With HSE, we obtain for HfZrO₂S₂ (R3m) a calculated E_gap of 3.28 eV.
Calculations on MgAuSb (F-43m) with r²SCAN yield a calculated E_gap of 0.00 eV.
With HSE, we obtain for Ba₂CuTeO₆ (I4/mmm) a calculated E_gap of 2.96 eV.
With HSE, we obtain for Cs₃Au₃As₂ (Cmce) a calculated E_gap of 1.86 eV.
Calculations on HfTaSi (P4/nmm) with r²SCAN yield a calculated E_gap of 0.00 eV.
Calculations on Ti2SiO6 (P42/mnm) with r²SCAN yield a calculated E_gap of 1.83 eV.
Calculations on NaHS (Imm2) with r²SCAN yield a calculated E_gap of 3.63 eV.
With HSE, we obtain for K₂NaAlH₅ (C2/m) a calculated E_gap of 0.45 eV.
With r²SCAN, we obtain for CaUF₅ (P4/mmm) a calculated E_gap of 1.65 eV.
With r²SCAN, we obtain for CsCu(ClO₄)Cl₂ (Cmcm) a calculated E_gap of 1.40 eV.
Calculations on BeB₁₂C₂ (R-3m) with r²SCAN yield a calculated E_gap of 0.00 eV.
Calculations on CsAgPO4 (Cmme) with HSE yield a calculated E_gap of 1.98 eV.
With r²SCAN+rVV10, we obtain for AgPtBr₅ (P-1) a calculated E_gap of 0.55 eV.
Calculations on Ca₃MnO₄ (C2/m) with r²SCAN+U yield a calculated E_gap of 3.48 eV.
With r²SCAN, we obtain for Na₆Bi₂Cl (P6₃/mcm) (non-spin-polarized) a calculated E_gap of 0.00 eV.
Calculations on cubic EuF₂ with r²SCAN+rVV10 yield a calculated E_gap of 0.00 eV.